SrNiSb2O6 in R3
functional: HSE
electron effective mass: 1.09 electron masses

half-Heusler PtTiGe, +1.2% isotropic strain within the (110) plane
functional: TASK
remark: doubtful
electron effective mass: 0.56 electron masses

C<sub>2</sub>H<sub>7</sub>N<sub>3</sub>O<sub>2</sub> in P-1, at a pressure of 1 GPa
functional: r2SCAN+D4
electron effective mass: 3.02 electron masses

C<sub>8</sub>H<sub>8</sub>N<sub>2</sub>O<sub>2</sub> in C2/c
functional: BLYP+D3(BJ)
electron effective mass: 2.47 electron masses

HfH<sub>2</sub>S<sub>2</sub> in C2/m, using the HfH<sub>2</sub>Se<sub>2</sub> cell parameters
functional: DFT-LDA
remark: doubtful
electron effective mass: 0.71 electron masses

21R-SiC in R3m, at 8 GPa
functional: GGA-PBEsol
electron effective mass: 0.49 electron masses
experimental value: SiC (phase not stated) at ambient pressure: electron mass = 0.6 m_e

chalcopyrite cadmium silicon phosphide, -0.75% isotropic strain within the (001) plane
functional: DFT-LDA
electron effective mass: 0.33 electron masses

Na2ZnSiSe4 in I-4, at 6 GPa
functional: r²SCAN
remark: doubtful
electron effective mass: 0.24 electron masses